{"compound": "wurtzite GaN", "space_group": "P63mc", "system": "B on Ga's site next to Be on Ga's site, net spin 1 μB at charge 0 and 0 μB at charge -1", "method": "HISS", "remark": "the pair isn't bound at some charges; from an extrapolated curve; such values missed their lab check", "relaxation energy (charge 0, from the geometry of charge -1) [eV]": 1.48, "Huang Rhys factor (charge 0, from the geometry of charge -1)": 33}
{"compound": "CuAu-ordered GaAlAs2", "space_group": "P-4m2", "system": "Ba on Al's site, an ordered alloy, with the pure elements as reservoirs", "method": "r²SCAN with HSE06 band edges", "remark": "not converged with the cell's size; not checked against measurements", "formation energy with Fermi level in mid gap [eV]": 1.92, "most stable charge with Fermi level in mid gap [e]": -1}
{"compound": "adjacent Co_Mo–O_S complex in free-standing monolayer 2H-MoS2", "method": "dielectric-dependent range-separated hybrid r²SCAN", "remark": "such values missed their lab check", "transition level above valence band (+1/0) [eV]": 0.81, "transition level below conduction band (+1/0) [eV]": 1.94, "transition level relative to the vacuum level (+1/0) [eV]": -5.85, "transition level above valence band (0/-1) [eV]": 1.70, "transition level below conduction band (0/-1) [eV]": 1.06, "transition level relative to the vacuum level (0/-1) [eV]": -4.96}
{"compound": "hydroxylated rutile SnO2(110) with 4.7 terminal OH and 4.7 bridging OH per nm²", "system": "reaction O-H* + TiCl4 → O-TiCl3* + HCl (first ligand exchange), surface cell area 1.29 nm²", "method": "HSE06-D3(BJ)//r²SCAN+rVV10", "remark": "not checked against measurements; includes a rearrangement after desorption; sensitive to the slab's thickness", "desorption energy of the gaseous product [eV]": -0.03}
{"compound": "ordered GeSe0.75S0.25", "space_group": "P-1, No. 2", "system": "Bi_{S} defect, chemically ordered alloy, elemental reservoirs (Δμ_i = 0 for all species)", "method": "rev-vdW-DF2 with HSE06 band edges", "remark": "not checked against measurements", "formation energy with Fermi level in mid gap [eV]": 1.76, "most stable charge with Fermi level in mid gap [e]": -1}
{"compound": "(110) surface of molybdenum with a 2×1 superstructure of oxygen in threefold hollows at half-monolayer coverage", "system": "surface O atom (bonded to H and 2 Mo; donating an H bond to O; 0.5 Å above the adsorbate-free surface's top heavy atom) beside reacted BuPO3H2 (split into C4H10O3P (on Mo) and H (on O)), 0.55 nm⁻² coverage", "method": "RPBE ΔSCF on r²SCAN+rVV10 geometries", "remark": "its lab check passed, but had no case like this; other products may be lower", "core-level O 1s binding energy (from the Fermi level, calibrated to one measured line) [eV]": 531.06}
{"compound": "amorphous Na2Si2O5", "system": "reaction Na-O + NH3 → Na-NH2 + H-O of one molecule with one Na-O bond, at one 2.33 Å bond picked as typical, with the attacked Na bonded to 5 O, and the leaving O to 1 Si and 3 Na at angles of 94°, 101° and 113° to the bond", "method": "transition-state theory on r²SCAN+rVV10", "remark": "not checked against measurements; a learned potential made the glass; other bonds change too; the attacked bond doesn't fully break; no tunnelling or back reaction", "log10 of the prefactor in s⁻¹ (including the zero-point term, 25 °C)": 14.4, "log10 of the prefactor in s⁻¹ (including the zero-point term, 400 °C)": 13.8, "log10 of the prefactor in s⁻¹ (including the zero-point term, 900 °C)": 13.7}
{"compound": "clean (2 × 1) Ge(001) surface", "system": "band of the Ge-H stretch of GeH bonded to three Ge (one mode per cell) at the reacting site after the step SiH2Cl2(g) → SiHCl2* + H* (at the two atoms of one dimer (bare Ge and bare Ge)), 2.6 nm² supercell", "method": "PBEsol", "remark": "the product may have lower forms", "harmonic wavenumber [cm-1]": 1985}
{"compound": "(-111)-oriented monoclinic HfO2 after surface hydroxylation (2.3 × 10¹⁴ terminal and 2.3 × 10¹⁴ bridging OH groups/cm²)", "system": "O atom (bonded to C, and to Hf of the surface) of intact adsorbed COS, 0.76 nm⁻² coverage", "method": "HSE06 ΔSCF on r²SCAN+rVV10 geometries", "remark": "not checked against measurements; at best metastable, as a reacted form is lower", "core-level O 1s binding-energy shift (relative to O bonded to C in gaseous COS) [eV]": -3.40}
{"compound": "diamond cubic Si", "space_group": "Fd-3m", "system": "Ge on Si's site next to Se on Si's site, charge +1, spin 1/2, about C3v symmetry, nucleus: Si with 4 Si at 2.35 to 2.36 Å, 3.67 Å from the atom with the most spin, mean of 3 alike", "method": "PBEsol on HSE06 geometries", "remark": "probably depends on the cell's size; the isotropic part lacks core polarization", "isotropic ²⁹Si hyperfine coupling a [MHz]": -8.43, "axial ²⁹Si hyperfine coupling b (A∥ = a + 2b) [MHz]": -0.46}
{"compound": "GaSb", "system": "Sb_{Ga} defect, lowest-energy configuration for each charge state", "method": "r²SCAN", "remark": "not checked against measurements", "relaxation volume (charge 0) [Å³]": 25.5, "slope of the formation energy with tensile biaxial strain in the (001) plane (charge 0) [meV/%]": -98, "slope of the formation energy with tensile strain under uniaxial stress along [110] (charge 0) [meV/%]": -48}
{"compound": "bare (111)-oriented rhodium surface", "system": "surface Rh atom (bonded to 9 Rh, and to Si of the adsorbate; 0.1 Å above the adsorbate-free surface's top heavy atom; one of 3 alike) beside the adsorbed product of the step SiMe3* → SiMe2* + Me* (earlier: SiMe3(NMe2) dissociates at its bond to NMe2), 1.01 nm⁻² coverage", "method": "r²SCAN+rVV10", "remark": "the product may have lower forms", "shortest bond length Rh-Rh [Å]": 2.65, "longest bond length Rh-Rh [Å]": 2.74, "bond length Rh-Si (to the adsorbate) [Å]": 2.32}